Simulation summary

crystal	symmetry	case	theory	remark	result
β-gallium sesquioxide	C2/m	chlorine–lithium complex (ClO–LiGa), charge +1, spin 1, on the Ga site with 4 O at a mean 1.84 Å and the O site with 3 Ga at a mean 1.91 Å, about Cs symmetry, nucleus: Ga with 4 O at 1.81 to 1.86 Å, 3.26 Å from the atom with the most spin	hybrid DFT (HSE06)	-	⁶⁹Ga quadrupole coupling constant -23.3 MHz; quadrupole asymmetry parameter 0.36; integrated spin magnetization in the atom's Voronoi volume -0.004 electrons; l = 0 projected spin population in the atom's PAW sphere -0.003 electrons; p contribution to the site's PAW-sphere spin magnetisation -0.004 electrons; d-projected spin magnetization within the atom's PAW sphere 0.002 electrons
θ-Al2O3	C2/m	Ga on Al's site next to Mg on Al's site, charge +1, spin 1, on the Al site with 4 O at a mean 1.77 Å and the Al site with 6 O at a mean 1.93 Å, about C1 symmetry, nucleus: O with 3 Al at 1.77 to 1.87 Å, 2.63 Å from the atom with the most spin	r2SCAN on HSE06 geometries	-	C<sub>Q</sub>(¹⁷O) 3.16 MHz; integrated spin magnetization in the atom's Voronoi volume 0.075 electrons
a Si dangling bond (backed by three C) near the interface of nitrided SiO2 on the polar faces of 4H-SiC	-	0.7 Å into the 4H-SiC from interface 1, the Si face, (0001), of 4H-SiC against nitrided SiO2, total charge 0, reaction: Si• + NH3 → Si-NH2 + H	r2SCAN+rVV10 + transition-state theory with a kT/h prefactor	one path at one site in one model; the bonds that change differ from those named; not checked against measurements	decadic logarithm of the ZPVE-corrected rate constant of the reverse reaction in s⁻¹ at 125 °C 8.8; decadic logarithm of the ZPVE-corrected rate constant of the reverse reaction in s⁻¹ at 400 °C 10.7
hexagonal gallium mononitride	-	mercury at the gallium position (HgGa), charge 0, spin 1/2, about Cs symmetry, nucleus: Ga with 4 N at 1.93 to 1.94 Å, 1.94 Å from the atom with the most spin, mean of 2 alike	PBEsol on HSE06 geometries	-	⁶⁹Ga quadrupole coupling constant 8.46 MHz; integrated spin magnetization in the atom's Voronoi volume 0.000 electrons
Cu at the Σ3 (112)[1-10] symmetric tilt grain boundary (coherent twin) in bcc W	-	1.36 solute atoms per nm²	DFT (r2SCAN)	this method missed its lab check	energy change on moving the solute from its most stable bulk W site to the most stable segregation site (negative if bound) -0.45 eV
Ta<sub>2</sub>AlC	P6<sub>3</sub>/mmc	niobium at the tantalum position (NbTa)	DFT (r2SCAN)	-	Nb site moment, m(Nb) 0 μ_B; defect relaxation volume 0.6 Å³; minimum Nb-C distance 2.19 Å; minimum Nb-Al distance 2.84 Å
alpha-quartz SiO2	P3221	Ge on Si's site next to interstitial Cu, in its lowest form at each charge	DFT (r2SCAN)	not checked against measurements	lowest eigenvalue of the elastic dipole tensor in charge state +1, with the Fermi level at the VBM (positive for lattice expansion) 1.3 eV; median eigenvalue of P<sub>ij</sub> for q = +1 and E<sub>F</sub> = E<sub>v</sub> (positive = lattice expansion) 2.1 eV; elastic dipole tensor, max. principal value (q = +1, E<sub>F</sub> at VBM, > 0 for expansion) 4.3 eV
clean anatase TiO<sub>2</sub>(101)	-	surface Ti atom (bonded to 5 O, and to F of the adsorbate; 0.7 Å below the adsorbate-free surface's top heavy atom; one of 2 alike) beside intact adsorbed MoF6, adsorbed at a surface density of 0.86 × 10¹⁴ per cm²	PBEsol ΔSCF on r2SCAN+rVV10 geometries	its lab check passed, but had no case like this; at best metastable, as a reacted form is lower; less sure for a transition metal in a compound	ΔBE(Ti 2p3/2) vs. the substrate peak 0.01 eV
periodic anatase TiO<sub>2</sub>/GeO<sub>2</sub> (001) heterostructure	-	5/1 superlattice, fully relaxed, space group I-4m2, ideal anatase axes with a ≤ b, single domain, 0 K, clamped strain	r2SCAN+rVV10 with PBEsol's Born charges and ε∞	this method missed its lab check	mean zero-frequency dielectric permittivity ε(0) 33.6; ε<sub>⊥</sub>(ω = 0) normal to the layers 20.1; ε<sub>s</sub> along a 40.4; static relative permittivity along the b axis 40.4; static dielectric constant along c 20.1
decomposition of SiH<sub>2</sub>Cl<sub>2</sub>* to SiH<sub>2</sub>Cl* + Cl* over Co/Si-terminated CoSi(100) in the presence of coadsorbed PF<sub>3</sub> (4.3 nm⁻²)	-	cell cross-section 1.17 nm^2	r2SCAN+rVV10//rev-vdW-DF2	not checked against measurements; the slab's lower magnetic state isn't used	reaction energy at infinite separation of the adsorbed species -0.30 eV
near-interfacial V_O defect with one H atom added, a-Al<sub>2</sub>O<sub>3</sub> on a-SiO<sub>2</sub>	-	5.2 Å from interface 1 on the amorphous Al<sub>2</sub>O<sub>3</sub> side	DFT (r2SCAN)	one site in one model; includes a wider rearrangement of the stack; the carrier is trapped on other atoms nearby; its depth differs with its charge; not checked against measurements	energy released on binding a free H atom, with the defect in charge state +1 both before and after 3.63 eV
RuAl(110)/Pca2_1-Hf<sub>0.5</sub>Zr<sub>0.5</sub>O<sub>2</sub>(001)/RuAl(110) heterostructure under short-circuit boundary conditions	-	8 cation planes thick, ordered alloy, CsCl-type RuAl strained to fit the film, abrupt single-domain model, polarization counted from cubic fluorite, with 1/2 H added for each outermost cation at its top interface, polarized toward the top interface, planes counted from the interface that the polarization points away from	r2SCAN+rVV10	not checked against measurements	DOS at the Fermi level in cation layer 7 0.0048 per eV per cation; DOS at the Fermi level in cation layer 8 0.080 per eV per cation
non-crystalline In-Zn oxide of metal composition In:Zn = 1:5	-	Zn atom (neighbours O at 1.89, 1.90, 1.91 and 2.26 Å; nearest metal Zn at 2.89 Å; 2.17 Å from the defect) at interstitial H (charge +1; as a hydroxyl; nearest metals Zn at 2.2 Å, Zn at 2.4 Å, Zn at 2.4 Å, Zn at 2.7 Å and In at 2.7 Å)	LAK on r2SCAN geometries	such values missed their lab check; a learned potential made the glass; includes a lasting rearrangement of the glass	zinc-67 quadrupolar coupling C_Q 38.3 MHz; η (EFG) 0.41
clean Cu(111)	-	N atom (bonded to O and Co, and to 2 Cu of the surface) of intact adsorbed Co(CO)3(NO), adsorbed at a surface density of 1.14 × 10¹⁴ per cm²	r2SCAN ΔSCF on r2SCAN+rVV10 geometries	not checked against measurements	N 1s CLS with the bare substrate's work function added, vs. gaseous Co(CO)<sub>3</sub>(NO) (N site bonded to O and Co) -5.28 eV; initial-state part of the N 1s shift (relative to N bonded to O and Co in gaseous Co(CO)3(NO), after adding the adsorbate-free surface's work function) -1.55 eV; final-state (screening) part of the N 1s shift (relative to N bonded to O and Co in gaseous Co(CO)3(NO), after adding the adsorbate-free surface's work function) -3.73 eV
aqueous cleavage of the Si-O bond of Si(OSi(OH)3)F2-OSi(OH)3 (a cluster model of SiO2) by HF2⁻	-	3 additional explicit water molecules, 1 M etchant, associative pathway, not the lowest path found	LC-ωPBE-D3(BJ)/SMD//B3LYP-D4	this method missed its lab check; rough, as a constrained structure stands in for a saddle	Δ‡G at 25 °C (greatest increase from the reactants or any preceding local minimum) 31.9 kJ mol⁻¹
(111) surface of germanium with every outermost atom terminated by a single hydrogen atom	-	etch step (*Ge)SiHCl2 + HCl(g) → *GeH + SiHCl3(g) (HCl breaking the last Si-Ge back bond), supercell cross-section 1.25 nm²	HSE06-D3(BJ)//r2SCAN+rVV10	r2SCAN+rVV10 missed its lab check on barriers	forward barrier from the adsorbed state 1.61 eV; transition-state energy minus the sum of the isolated reactant energies 1.37 eV; activation energy of the reverse reaction starting from the adsorbed products 1.97 eV; overall activation energy (maximum energy rise from any state to any later state, desorption included) 1.61 eV